First-principles data

At the r2SCAN meta-GGA level, CaMnTiN3 in Imm2 shows a total magnetic moment per atom of 0.00 μ_B/atom.

At the r2SCAN+U level, hexagonal Cu5FeRh6O13 in P-6m2 (remark: the magnetic order is undecided) shows a total magnetic moment per atom of 0.00 μ_B/atom.

At the r2SCAN meta-GGA level, orthorhombic GaGe3N5 in Pnma shows a total magnetic moment per atom of 0.00 μ_B/atom.

According to r2SCAN meta-GGA, BaCo4O5 in I-4 has a total magnetic moment per atom of 0.00 μ_B/atom.

According to r2SCAN meta-GGA, orthorhombic CaNiAl2 in Cmcm has a total magnetic moment per atom of 0.00 μ_B/atom.

At the r2SCAN+rVV10 level, monoclinic Ta7S12 in C2/m (remark: the magnetic order is undecided) shows a total magnetic moment per atom of 0.00 μ_B/atom.

At the r2SCAN meta-GGA level, cubic V6OsSi in Pm-3 shows a total magnetic moment per atom of 0.00 μ_B/atom.

At the r2SCAN meta-GGA level, tetragonal Ta4N in I4/mmm shows a total magnetic moment per atom of 0.00 μ_B/atom.

According to r2SCAN meta-GGA, triclinic ReCoCu2AuGe in P1 (remark: the magnetic order is undecided) has a total magnetic moment per atom of 0.01 μ_B/atom.

According to HSE06 hybrid DFT, VO2 in Pmma has a total magnetic moment per atom of 0.33 μ_B/atom.

According to r2SCAN+U+rVV10, TiSnO2 in P2/m has a total magnetic moment per atom of 0.01 μ_B/atom.

According to r2SCAN+rVV10, monoclinic Ag2S2O5 in P21/m has a total magnetic moment per atom of 0.00 μ_B/atom.